{"formula": "monoclinic C22H14N2", "sg": "P21/c", "case": "4 GPa", "xc": "r2SCAN+D3(BJ)", "theoretical minimum direct energy gap [eV]": 2.072}
{"formula": "rhombohedral VTi3C3N", "sg": "R3m", "xc": "GGA-PBEsol", "bulk modulus B_0 [GPa]": 291}
{"formula": "tetragonal Al5Rh2Ta", "sg": "I4/mmm", "xc": "MS-PBEl", "heat of formation [eV atom⁻¹]": -0.7}
{"formula": "Cr7Sn", "sg": "Pm-3", "xc": "r²SCAN", "theoretical energy gap [eV]": 0.0}